compound	symmetry	case	method	result
orthorhombic Rb$_2$Li$_2$CaZnSe$_4$	C222	+2.25% shear strain between [010] and [001]	PBEsol+D3(BJ)	strain energy per atom 0.435 meV atom⁻¹; shear stress 0.251 GPa
K2AgIrCl6	No. 164	+1% uniaxial strain along [1-100], other dimensions held	PBEsol	lowest optical phonon frequency at Γ (imaginary shown as negative) -31.16 1/cm